Simulation summary

SevenNet-l3i5 (machine-learned potential) run on CO2 (space group C2), -1% biaxial strain in the (001) plane finished: total energy per atom referenced to zero strain = 1.547 meV per atom, mean in-plane stress σ∥ (positive = tensile) = -2.635 GPa
SevenNet-0 (machine-learned potential) run on mercury telluride HgTe (space group P4₂/mnm, #136), +0.5% biaxial strain in the (001) plane finished: total energy per atom referenced to zero strain = 0.188 meV per atom, mean in-plane stress σ∥ (positive = tensile) = 0.156 GPa
r2SCAN+rVV10 run on AlGa₃P₂Sb₂ (space group Cmm2, #35), +4.5% uniaxial strain along [001] finished: total energy per atom referenced to zero strain = 12.51 meV per atom, longitudinal stress in uniaxial tension (+) or compression (−) = 3.830 GPa
GFN1-xTB (tight binding) run on Ge₂Si (space group P3̄m1, #164), +0.75% biaxial strain in the (0001) plane finished: total energy per atom referenced to zero strain = 1.207 meV per atom, mean in-plane stress σ∥ (positive = tensile) = 1.093 GPa
rSCAN run on cesium rubidium lithium iodide CsRbLi₂I₄ (space group Imm2, #44), -2% biaxial strain in the (100) plane finished: total energy per atom referenced to zero strain = 2.470 meV per atom, mean in-plane stress σ∥ (positive = tensile) = -0.473 GPa
r2SCAN+D3(BJ) run on cadmium tin selenide Cd₃SnSe₄ (space group I4̄2m, #121), +2% uniaxial strain along [100] finished: total energy per atom referenced to zero strain = 0.598 meV per atom, longitudinal stress in uniaxial tension (+) or compression (−) = 0.326 GPa
r2SCAN run on Rh3Zn2Sb (space group P-3m1), +3% uniaxial strain along [11-20] (remark: doubtful) finished: total energy per atom referenced to zero strain = 6.899 meV per atom
rVV10 run on Ga4TeS3 (space group P3m1), -2.25% biaxial strain in the (0001) plane, other dimensions held finished: total energy per atom referenced to zero strain = 9.484 meV per atom, mean in-plane stress σ∥ (positive = tensile) = -2.885 GPa
SevenNet-0 (machine-learned potential) run on CdZn2In2O6 (space group R3m), +3% biaxial strain in the (11-20) plane finished: total energy per atom referenced to zero strain = 12.27 meV per atom, mean in-plane stress σ∥ (positive = tensile) = 4.679 GPa
PBEsol run on ordered MgS₀.₅Te₀.₅ (space group P3m1, #156), +0.75% biaxial strain in the (0001) plane finished: total energy per atom referenced to zero strain = 0.658 meV per atom, mean in-plane stress σ∥ (positive = tensile) = 0.511 GPa
r2SCAN run on lithium oxide Li₂O (space group Pnma, #62), +1.6% uniaxial strain along [100] finished: total energy per atom referenced to zero strain = 0.729 meV per atom, longitudinal stress in uniaxial tension (+) or compression (−) = 2.957 GPa
SevenNet-0+D3(BJ) (machine-learned potential) run on dehydroxylated pyrophyllite (Al2Si4O11) (space group P-1), +2.25% biaxial strain in the (001) plane, other dimensions held finished: total energy per atom referenced to zero strain = 12.25 meV per atom, mean in-plane stress σ∥ (positive = tensile) = 6.787 GPa
r2SCAN run on ordered HgSe₀.₅Te₀.₅ (space group R3m, #160), +4.5% biaxial strain in the (11-20) plane finished: total energy per atom referenced to zero strain = 27.23 meV per atom, mean in-plane stress σ∥ (positive = tensile) = 2.951 GPa
LDA run on enargite-type Cu₃PS₄, -0.5% biaxial strain in the (010) plane finished: total energy per atom referenced to zero strain = 0.426 meV per atom, mean in-plane stress σ∥ (positive = tensile) = -0.837 GPa
EAM (force field) run on Pd-Pt-Ag compound Pd₄PtAg₄ (space group I4/mmm, #139), -2% uniaxial strain along [001] finished: total energy per atom referenced to zero strain = 1.350 meV per atom, longitudinal stress in uniaxial tension (+) or compression (−) = -1.331 GPa
LDA run on InGaSSe (space group P3m1), +0.75% biaxial strain in the (0001) plane finished: total energy per atom referenced to zero strain = 0.732 meV per atom, mean in-plane stress σ∥ (positive = tensile) = 0.684 GPa
PET-OMAD-S+D3(BJ) (machine-learned potential) run on chalcopyrite BCuSe₂, -3% uniaxial strain along [001] finished: total energy per atom referenced to zero strain = 3.528 meV per atom, longitudinal stress in uniaxial tension (+) or compression (−) = -2.308 GPa
PBEsol run on yttrium scandium indium nitride YScIn₂N₄ (space group C2/m, #12), +2.4% biaxial strain in the (001) plane, other dimensions held finished: total energy per atom referenced to zero strain = 17.93 meV per atom, mean in-plane stress σ∥ (positive = tensile) = 8.902 GPa
PET-OMAD-S+D3(BJ) (machine-learned potential) run on beryllium magnesium zinc telluride BeMg₂Zn₂Te₅ (space group R3m, #160), +2.4% uniaxial strain along [1-100], other dimensions held finished: total energy per atom referenced to zero strain = 3.738 meV per atom, longitudinal stress in uniaxial tension (+) or compression (−) = 1.746 GPa
PBEsol run on barium yttrium lutetium oxide Ba₄Y₃LuO₁₀ (space group Cm, #8), -3% biaxial strain in the (010) plane, other dimensions held finished: total energy per atom referenced to zero strain = 23.82 meV per atom, mean in-plane stress σ∥ (positive = tensile) = -7.611 GPa
r2SCAN run on ordered Ga₀.₂₅Al₀.₇₅N (space group R3̄m, #166), +1.5% uniaxial strain along [1-100] finished: total energy per atom referenced to zero strain = 2.979 meV per atom, longitudinal stress in uniaxial tension (+) or compression (−) = 7.530 GPa
r2SCAN+D4 run on wurtz-stannite Ag₂CdS₄Si, +1.6% biaxial strain in the (010) plane, other dimensions held finished: total energy per atom referenced to zero strain = 4.663 meV per atom, mean in-plane stress σ∥ (positive = tensile) = 2.072 GPa
PBEsol run on 2H-CuO₂Y, +1.2% shear strain between [11-20] and [1-100] finished: total energy per atom referenced to zero strain = 0.406 meV per atom, shear stress σs = 0.720 GPa
r2SCAN run on Ca₄SSe₇Si₂ (space group Pm, #6), +0.8% biaxial strain in the (100) plane finished: total energy per atom referenced to zero strain = 0.632 meV per atom, mean in-plane stress σ∥ (positive = tensile) = 0.485 GPa